DFT results

With RPBE, we obtain for ordered Ga0.5Al0.5Sb (space group Cm) a hole mass (harmonic mean over directions) of 0.091 m_e.

Calculations on Zn6SSe3Te2 (space group P3m1) with DFT-r2SCAN yield a hole mass (harmonic mean over directions) of 0.311 m_e.

Calculations on ordered Ca0.5Sr0.5TiO3 (space group P4mm) (+3% biaxial strain parallel to (001)) with DFT-PBE (remark: doubtful) yield a hole mass (harmonic mean over directions) of 1.289 m_e.

With mBJ, we obtain for ordered SnGe0.5Si1.5N4 (space group Pm) (remark: doubtful) a hole mass (harmonic mean over directions) of 2.468 m_e.